First-principles data

According to rev-vdW-DF2, TiSn2S4Se2 [P-3m1] (remark: doubtful: the gap is so narrow that the bands may be inverted) has a harmonic average of the effective mass of holes over crystal directions of 0.401 m0.